Simulation summary

HfTiSe6 in Pm by DFT-HSE06 -> computed band gap E_g 0.7 eV
tetragonal LiYO2 in I41/amd by DFT-HSE06 -> computed band gap E_g 5.9 eV
CdTlNaTe2 in I-4m2 by DFT-HSE06 -> computed band gap E_g 1.8 eV
CdLuRbF6 in P-3 by DFT-HSE06 -> computed band gap E_g 6.8 eV